Calculations on hexagonal diplatinum silicide in P6_3/mmc, No. 194 (P = 16 GPa) with DFT (PBE) yield a density of states within about 0.2 eV of the Fermi level of 0.483 states/eV per atom.

With MACE-MPA-0 (machine-learned potential), we obtain for hexagonal nickel silicide (Ni7Si4) in P-6m2, No. 187 an elastic constant C44 of 50.85 GPa, a Poisson's ratio (Hill average) of 0.348, a longitudinal speed of sound in a polycrystal of 6.183 km/s, a transverse speed of sound in a polycrystal of 2.983 km/s and an elastic Debye temperature of 441.2 K.

With DFT (r2SCAN), we obtain for Ba2YCu3O8 in P4/mmm a lattice constant a of 3.885 Å, a lattice constant c of 11.42 Å, a density of 6.574 g/cm³, a mean distance to the nearest neighbour of 2.105 Å, a shortest distance from Y to its first shell of neighbours of 2.392 Å and a longest distance from Y to its first shell of neighbours of 2.392 Å.

With DFT (PBEsol), we obtain for TlReS4 in I41/amd (remark: doubtful: it includes the strain energy of another functional's geometry) a formation energy of -0.22 eV per atom.

With DFT-LDA, we obtain for trigonal Mg3SeTe2 in P3m1, No. 156 a lowest optical phonon at the zone centre (negative if imaginary) of 33.50 cm⁻¹.

Calculations on cubic indium suboxide in Pn-3m, No. 224 with LAK yield a density of states within about 0.2 eV of the Fermi level of 0.364 states/eV per atom.

Calculations on tetragonal CsReO4 in I41/amd with DFT (PBEsol) yield a mean electron effective mass of 2.50 electron masses.

With DFT (r2SCAN), we obtain for monoclinic ordered PtSi0.25Ge0.75 in Pm, No. 6 a density of states within about 0.2 eV of the Fermi level of 0.223 states/eV per atom.